First-principles data

We ran hybrid DFT (HSE06) on Y2AgSe (yttrium silver selenide) [Cmcm, No. 63] (remark: doubtful: it includes the strain energy of another functional's geometry) and found that its formation enthalpy is -1.17 eV atom⁻¹. We ran hybrid DFT (HSE06) on the Ca-Ga-Al compound CaGa3Al [I4mm, No. 107] (remark: doubtful: it includes the strain energy of another functional's geometry) and found that its formation enthalpy is -0.34 eV atom⁻¹. When ordered AlZrTe0.75Se0.25 [I4mm, No. 107] is calculated with DFT (r2SCAN), the formation enthalpy is -0.31 eV atom⁻¹. When KScSe2 (potassium scandium selenide) [R-3m, No. 166] is calculated with DFT-LDA (remark: doubtful: it includes the strain energy of another functional's geometry), the formation enthalpy is -1.65 eV atom⁻¹. When a sheet of Ge8S3Se3Te2 [Cm] (1 layer) is calculated with rVV10, the formation enthalpy is -0.19 eV atom⁻¹. We ran DFT (r2SCAN) on B19 TiPt [Pmma, No. 51] and found that its formation enthalpy is -1.01 eV atom⁻¹. We ran DFT (r2SCAN) on CsPbSe3 (cesium lead selenide) [P-1, No. 2] and found that its formation enthalpy is -0.67 eV atom⁻¹. We ran r²SCAN+rVV10 on ScNi2B2C [I4/mmm, No. 139] and found that its formation enthalpy is -0.56 eV atom⁻¹. We ran hybrid DFT (HSE06) on Na3AuO2 [P42/mnm] and found that its formation enthalpy is -1.07 eV atom⁻¹. When Na3YCl6 (sodium yttrium chloride) [R-3, No. 148] is calculated with DFT (PBEsol), the formation enthalpy is -2.04 eV atom⁻¹. We ran PET-MAD-S 1.6 (machine-learned potential) on ordered Mo0.5W2.5Al4 [Cmmm, No. 65] and found that its formation enthalpy is -0.10 eV atom⁻¹. We ran MACE-MPA-0 (machine-learned potential) on Mn3CrFe3Co4Si5 [R3m, No. 160] and found that its formation enthalpy is -0.40 eV atom⁻¹. We ran DFT (r2SCAN) on Ba2SrIn2As3P [Cm, No. 8] and found that its formation enthalpy is -1.04 eV atom⁻¹. We ran SCAN on BaMgBiH (barium magnesium bismuth hydride) [P3m1, No. 156] (remark: doubtful: it includes the strain energy of another functional's geometry) and found that its formation enthalpy is -0.75 eV atom⁻¹. We ran PBEsol+D3(BJ) on Rb2HOCl [P21/m, No. 11] (remark: doubtful: it includes the strain energy of another functional's geometry) and found that its formation enthalpy is -1.68 eV atom⁻¹. When the Au-Al compound Au8Al3 [R-3c, No. 167] is calculated with SevenNet-l3i5 (machine-learned potential), the formation enthalpy is -0.29 eV atom⁻¹.